ordered Ge₀.₂₅Si₀.₇₅O₂ (space group P4̄m2); HSE06@PBE; computed E_gap: 6.6 eV
AuRb (space group Pm3̄m); HSE06@PBE; computed E_gap: 0.5 eV